Calculated properties

According to HSE06 hybrid DFT, a F–S defect pair (F_O–S_O) in α-quartz SiO2 (most favourable atomic arrangement for each defect charge) (remark: not checked against measurements) has a relaxation volume ΔV_rel of the -1 charge state, Fermi energy at the valence band edge of 15.1 Å^3, a charge-state -1 relaxation volume, Fermi level pinned to the conduction band edge of -1.7 Å^3, a change in formation energy per unit tensile biaxial strain in the (001) plane for charge state -1 with the Fermi level at the valence band maximum of -68 meV/%, a strain derivative of the defect formation energy for uniaxial stress along [100] (tensile strain positive), charge state -1, EF at the VBM, minimum over defect orientations of -50 meV/% and a maximum strain derivative of the defect formation energy over orientations, uniaxial tension along [100], charge state -1, Fermi level at the VBM of -19 meV/%.

According to r2SCAN meta-GGA, a Si–Ti defect pair (Si_Hf–Ti_Hf) in orthorhombic HfO2 (#29) (most favourable atomic arrangement for each defect charge) (remark: the spin is unsure; not checked against measurements) has a relaxation volume ΔV_rel of the -2 charge state, Fermi energy at the valence band edge of 3.5 Å^3, a charge-state -2 relaxation volume, Fermi level pinned to the conduction band edge of 0.0 Å^3, a change in formation energy per unit tensile biaxial strain in the (001) plane for charge state -2 with the Fermi level at the valence band maximum of -71 meV/% and a linear coefficient of E_f(ε) for uniaxial stress in the [100] direction, ε > 0 in tension, charge state -2, εF at the VBM of 20 meV/%.

According to r2SCAN meta-GGA, a C–C defect pair (C_Si–C_Si) in 3C-SiC (most favourable atomic arrangement for each defect charge) (remark: the pair may not be bound; not checked against measurements) has a relaxation volume of the defect with charge 0 of -19.1 Å^3, a (dE_f/dε_∥)_min over orientations, (001) biaxial strain, tension positive, q = 0 of 358 meV/%, a (dE_f/dε_∥)_max over orientations, (001) biaxial strain, tension positive, q = 0 of 382 meV/%, a lowest slope of formation energy vs. tensile strain among defect orientations, uniaxial stress along [110], charge 0 of 190 meV/% and a highest slope of formation energy vs. tensile strain among defect orientations, uniaxial stress along [110], charge 0 of 204 meV/%.

According to DD-r²SCAN, a Te–vacancy defect pair (Te_P–V_Ga) in zinc-blende GaP (most favourable atomic arrangement for each defect charge) (remark: not checked against measurements) has a relaxation volume ΔV_rel of the -2 charge state, Fermi energy at the valence band edge of -0.2 Å^3, a charge-state -2 relaxation volume, Fermi level pinned to the conduction band edge of 5.5 Å^3, a change in formation energy per unit tensile biaxial strain in the (001) plane for charge state -2 with the Fermi level at the valence band maximum of 1 meV/%, a strain derivative of the defect formation energy for uniaxial stress along [110] (tensile strain positive), charge state -2, EF at the VBM, minimum over defect orientations of -10 meV/% and a maximum strain derivative of the defect formation energy over orientations, uniaxial tension along [110], charge state -2, Fermi level at the VBM of 12 meV/%.

At the r2SCAN meta-GGA level, Ge on Zr's site next to Ge on Zr's site in monoclinic ZrO2 (P21/c) (in its lowest form at each charge) (remark: not checked against measurements) shows a relaxation volume of the defect with charge 0 of -3.6 Å^3, a dE_f/dε for biaxial strain in the (001) plane, tension positive, q = 0 of 327 meV/% and a formation energy change per unit tensile strain under [100] uniaxial stress, defect charge 0 of 41 meV/%.

At the HSE06 hybrid DFT level, a S–O defect pair (S_Si–O_i) in Si-I (most favourable atomic arrangement for each defect charge) shows a relaxation volume ΔV_rel of the +1 charge state, Fermi energy at the valence band edge of 13.2 Å^3, a charge-state +1 relaxation volume, Fermi level pinned to the conduction band edge of 10.4 Å^3, a lowest (most negative or least positive) strain derivative of the formation energy among defect orientations, (001) biaxial tension, charge state +1, Fermi level at the valence band maximum of -115 meV/%, a largest (most positive) strain derivative of the formation energy among defect orientations, (001) biaxial tension, charge state +1, Fermi level at the valence band maximum of -91 meV/%, a strain derivative of the defect formation energy for uniaxial stress along [110] (tensile strain positive), charge state +1, EF at the VBM, minimum over defect orientations of -146 meV/% and a maximum strain derivative of the defect formation energy over orientations, uniaxial tension along [110], charge state +1, Fermi level at the VBM of 39 meV/%.

According to r2SCAN meta-GGA, C on Al's site next to La on Al's site in alpha-Al2O3 (R-3c) (in its lowest form at each charge) (remark: not checked against measurements) has a relaxation volume of the defect with charge 0 of 20.1 Å^3.

At the HSE06 hybrid DFT level, a Mg–Ti defect pair (Mg_Hf–Ti_Hf) in ordered Hf0.5Zr0.5O2 (#7) (ordered alloy, lowest-energy configuration for each charge state) (remark: not checked against measurements) shows a relaxation volume ΔV_rel of the -2 charge state, Fermi energy at the valence band edge of -0.5 Å^3, a charge-state -2 relaxation volume, Fermi level pinned to the conduction band edge of -4.0 Å^3, a change in formation energy per unit tensile biaxial strain in the (001) plane for charge state -2 with the Fermi level at the valence band maximum of 27 meV/% and a linear coefficient of E_f(ε) for uniaxial stress in the [100] direction, ε > 0 in tension, charge state -2, εF at the VBM of 23 meV/%.

According to r2SCAN meta-GGA, a Be–Zn defect pair (Be_Ga–Zn_Ga) in β-Ga2O3 (#12) (most favourable atomic arrangement for each defect charge) (remark: the pair may not be bound; not checked against measurements) has a relaxation volume ΔV_rel of the -2 charge state, Fermi energy at the valence band edge of -2.3 Å^3, a charge-state -2 relaxation volume, Fermi level pinned to the conduction band edge of -16.8 Å^3, a change in formation energy per unit tensile biaxial strain in the (001) plane for charge state -2 with the Fermi level at the valence band maximum of 23 meV/% and a linear coefficient of E_f(ε) for uniaxial stress in the [100] direction, ε > 0 in tension, charge state -2, εF at the VBM of -12 meV/%.

At the DD-r²SCAN level, a Be–Se defect pair (Be_Ga–Se_As) in ZB GaAs (most favourable atomic arrangement for each defect charge) shows a relaxation volume of the defect with charge 0 of -9.8 Å^3, a dE_f/dε for biaxial strain in the (001) plane, tension positive, q = 0 of 53 meV/%, a lowest slope of formation energy vs. tensile strain among defect orientations, uniaxial stress along [110], charge 0 of 25 meV/% and a highest slope of formation energy vs. tensile strain among defect orientations, uniaxial stress along [110], charge 0 of 27 meV/%.

At the r2SCAN meta-GGA level, Ar at a vacancy trap on the Si sublattice of cubic CoSi2 (#225) (4 Co and 6 Si around the argon atom) (remark: rough, from a coarse k-mesh) shows a V_rel of 11.7 Å^3.

According to r2SCAN meta-GGA, a Fe–vacancy defect pair (Fe_Sc–V_Sc) in cubic Sc2O3 (in the lowest-lying minimum on its diffusion path) (remark: a rival form or path lies close; not checked against measurements) has a relaxation volume ΔV_rel of the -3 charge state, Fermi energy at the valence band edge of 6.0 Å^3 and a charge-state -3 relaxation volume, Fermi level pinned to the conduction band edge of 2.1 Å^3.

According to r2SCAN meta-GGA, a Mn–N defect pair (Mn_Ga–N_i) in wurtzite GaN (#186) (most favourable atomic arrangement for each defect charge) (remark: not checked against measurements) has a relaxation volume ΔV_rel of the -1 charge state, Fermi energy at the valence band edge of 11.1 Å^3, a charge-state -1 relaxation volume, Fermi level pinned to the conduction band edge of 5.4 Å^3, a change in formation energy per unit tensile biaxial strain in the (001) plane for charge state -1 with the Fermi level at the valence band maximum of -213 meV/%, a strain derivative of the defect formation energy for uniaxial stress along [100] (tensile strain positive), charge state -1, EF at the VBM, minimum over defect orientations of -95 meV/% and a maximum strain derivative of the defect formation energy over orientations, uniaxial tension along [100], charge state -1, Fermi level at the VBM of -60 meV/%.

According to r2SCAN meta-GGA, P in an interstitial position in cubic AuAl2 (#225) (most stable, P-for-Au kick-out, P surrounded by 8 Al, host Au relaxed off lattice sites) (remark: rough, from a coarse k-mesh) has a V_rel of 6.2 Å^3.

According to RPBE, Ti replacing Zr in B1 ZrN (remark: not checked against measurements) has a V_rel of -4.3 Å^3, a slope of the defect formation energy versus biaxial strain in the (001) plane (tensile positive) of 100 meV/% and a formation energy change per unit tensile strain under [100] uniaxial stress of 41 meV/%.

At the DD-r²SCAN level, B on Si's site next to Si on Hf's site in HfSiO4 (I41/amd) (in its lowest form at each charge) (remark: not checked against measurements) shows a relaxation volume ΔV_rel of the -2 charge state, Fermi energy at the valence band edge of -2.6 Å^3 and a charge-state -2 relaxation volume, Fermi level pinned to the conduction band edge of -10.4 Å^3.